r2SCAN with HSE06 band edges run on monoclinic ZnP2S6 (C2/c), N substitutional on S (N_S), at (0.15, 0.44, 0.58), Wyckoff 8f (remark: further charges may be stable) finished: zero-phonon transition energy for electron capture by the q = 0 defect = 2.24 eV, Franck–Condon relaxation energy on electron trapping by the 0 charge state = 0.62 eV, average phonon energy ⟨ħω⟩ for electron trapping at a defect of charge 0 = 42 meV, lower bound on the Huang–Rhys factor S for electron capture in charge state 0 = 14.9, classical barrier for nonradiative electron capture in the 0 charge state = 1.06 eV, photoluminescence peak energy for radiative recombination of a conduction-band electron with the defect in charge state 0 = 1.62 eV
r²SCAN run on C (Fd-3m), Fe migration by the interstitial mechanism, diamond-cubic, charge +1, unpaired electrons: 1 finished: E_m (3D) = 1.41 eV